Task: estimate the ωB97M-V//PBE0-D3(BJ) result for the gas-phase reaction Cr(CO)5(NCMe) → Cr(CO)5 + MeCN (NCMe: acetonitrile) (remark: this method missed its lab check).
Answer: bond dissociation enthalpy at 298 K 116.7 kJ/mol, Gibbs energy of reaction at 298 K and 1 bar 70 kJ/mol, Gibbs energy of reaction at 500 K and 1 bar 35 kJ/mol and Gibbs energy of reaction at 700 K and 1 bar 1 kJ/mol

Q: What does r2SCAN-D4//PBE0-D3(BJ) give for the gas-phase reaction Nb(NtBu)Cl3 → Nb(NtBu)Cl2 + Cl (remark: not checked against measurements)?
A: The bond dissociation enthalpy at 298 K is 454.8 kJ/mol.